Simulation summary

Formula  System  Method  Remark  Result
the third intermediate in the aqueous cleavage of the Si-N bond of SiF3-NHSiH3 (a cluster model of silicon nitride) by F⁻  6 further explicit waters, etchant at 1 mol/L, associative path; at this point: adduct  ωB97M-V/SMD//B3LYP-D4  -  Si-N Wiberg bond order (bond to the leaving group) 0.44; intrinsic atomic orbital charge on the central Si 1.97 e; intrinsic atomic orbital charge on the leaving N -0.95 e; Si-O Wiberg bond order (new bond) 0.46
β-ZrF4(100) decorated with a single ZrF4 unit  ligand transfer F* + SiCl3(CH3) → Cl* + SiFCl2(CH3), which hands Cl to the added Zr atom (originally bonded to 6 F), 1.54 nm² surface cell  HSE06-D3(BJ)//r²SCAN+rVV10  not checked against measurements  adsorption energy before reaction (negative if bound) -0.61 eV; reaction energy (from the separated reactants to the separated products) -0.06 eV; reaction energy (from the separated reactants to the adsorbed products, before desorption) -0.81 eV; desorption energy of the gaseous product 0.74 eV; reaction energy (from the separated reactants to the separated products, in the surface's lowest form found) -0.22 eV